DFT results

crystal; space group; functional; result
tetragonal SnF2; -; r2SCAN; energy spacing of the two uppermost valence bands 0.66 eV
cesium silver rhenium bromide (CsAg2ReBr8); P-1, triclinic; r2SCAN+rVV10; "bare plasma frequency ω_pl 1.14 eV; √⟨v_F²⟩ 2.03 ×10⁵ m/s; resistivity–mean free path product (ρλ) 86.7 ×10⁻¹⁶ Ω m²; minimum plasma frequency 0.43 eV; largest intraband plasma frequency 1.86 eV; resistivity × MFP along the best axis 36.8 ×10⁻¹⁶ Ω m²"